First-principles data

When Mn-doped In₂O₃ (Ia-3, 9.5×10²⁰ cm⁻³, 3.12% of In sites substituted) (periodic array of neutral dopants, site beside 6 O, at the undoped r2SCAN lattice, site symmetry 2, no spin-orbit coupling) is calculated with DFT (r2SCAN) (remark: not checked against measurements; another form is close in energy, and other methods may prefer it), the Mn contribution to the conduction band minimum is 1.0 % and the E_c(minority spin) − E_c(majority spin) is 0.005 eV.